DFT results

formula  symmetry  system  theory  remark  result
silicon carbide  P6₃mc  N_i at the Si-terminated core of the 90° Shockley partial of a basal-plane dislocation, 4H polytype, Burgers vector 1/3⟨1-100⟩, line along ⟨11-20⟩, glide plane (0001), core structure: glide set, with the single-period reconstruction, one defect per 12.3 Å of line  HSE06 on r2SCAN geometries  the same calculation in r2SCAN missed its lab check in Si  Eb to the dislocation (Eb > 0 attractive), EF − E_VBM = 0.76 eV 4.13 eV; Eb to the dislocation (Eb > 0 attractive), EF − E_VBM = 2.61 eV 3.73 eV
Si  Fd-3m  interstitial Pd at the 90° Shockley partial, Burgers vector 1/6⟨112⟩, line along ⟨110⟩, glide plane (111), core structure: glide set, with the single-period reconstruction, one defect per 15.4 Å of line  HSE06 on r2SCAN geometries  the same calculation in r2SCAN missed its lab check; the clean core has a lower form, which was corrected for  segregation energy to the dislocation for charge state 0, sign chosen so that positive means attraction 0.85 eV
gallium arsenide  F-43m  Bi_As at the Ga core of the vacancy-type Frank partial, Burgers vector 1/3⟨111⟩, line along ⟨110⟩, fault plane (111), lowest core structure found, one defect per 16.0 Å of line  HSE06 on r2SCAN geometries  the same calculation in r2SCAN missed its lab check in Si  segregation energy to the dislocation for charge state 0, sign chosen so that positive means attraction 0.73 eV
germanium  Fd-3m  interstitial Co at the full screw dislocation core, Burgers vector 1/2⟨110⟩, line along ⟨110⟩, core structure: glide set, reconstructed with a double period, one defect per 16.1 Å of line  dielectric-dependent r2SCAN hybrid on r2SCAN geometries  the same calculation in r2SCAN missed its lab check in Si; an electronic state is unsure  defect–dislocation binding energy (>0 attractive), Fermi level 48% up the band gap, core charge 0, bulk charge +1 0.61 eV
indium phosphide  F-43m  substitutional Bi on the P site at the In-core 90° Shockley partial, Burgers vector 1/6⟨112⟩, line along ⟨110⟩, glide plane (111), core structure: glide set, with the double-period reconstruction, one defect per 16.7 Å of line  r2SCAN  this method missed its lab check in Si; the core shifts or is rebuilt, so it depends on the defects' spacing  segregation energy to the dislocation for charge state 0, sign chosen so that positive means attraction 0.70 eV
gallium antimonide  F-43m  V_Ga defect at the 90° Shockley partial with Sb core, Burgers vector 1/6⟨112⟩, line along ⟨110⟩, glide plane (111), core structure: glide set, with the double-period reconstruction, one defect per 17.3 Å of line  r2SCAN  this method missed its lab check in Si; includes the potential of a charged line, which depends on the cell  Eb to the dislocation (Eb > 0 attractive), EF − E_VBM = 0.07 eV 1.25 eV; Eb to the dislocation (Eb > 0 attractive), EF − E_VBM = 0.35 eV 1.54 eV
gallium phosphide  F-43m  interstitial Zn at the P-core 90° Lomer dislocation, Burgers vector 1/2⟨110⟩, line along ⟨110⟩, glide plane (001), core structure: 5/7 ring, one defect per 15.4 Å of line  HSE06 on r2SCAN geometries  the same calculation in r2SCAN missed its lab check in Si; may be much too strong, as the cell's other dislocations add to the shear; the crystal between the cell's cores is strongly sheared  Eb to the dislocation (Eb > 0 attractive), EF − E_VBM = 0.37 eV 0.11 eV; Eb to the dislocation (Eb > 0 attractive), EF − E_VBM = 1.59 eV 2.62 eV